DFT results

| compound | case | theory | remark | result |
|---|---|---|---|---|
| W vacancy near the interface of amorphous HfO2 on monolayer WSe2 | 3.2 Å into monolayer WSe2 from interface 1, site bonded to 6 Se | HSE06+D3(BJ) | one site in one model; this method missed its lab check | isotropic W-183 hyperfine coupling of the atom with the most spin (charge state -1) -27.2 MHz |
| near-interface S vacancy complexed with 2 F atoms at a-HfO2/monolayer WS2 | 1.5 Å from interface 1 in monolayer WS2 | HSE06+D3(BJ) | one site in one model; this method missed its lab check | isotropic W-183 hyperfine coupling of the atom with the most spin (charge state -1) 23.1 MHz |
| a Se vacancy with added F near the interface of h-BN on monolayer WSe2 | 1.6 Å into the monolayer WSe2 from interface 1 | HSE06+D3(BJ) | one site in one model; this method missed its lab check | isotropic W-183 hyperfine coupling of the atom with the most spin (charge state -2) 17.6 MHz |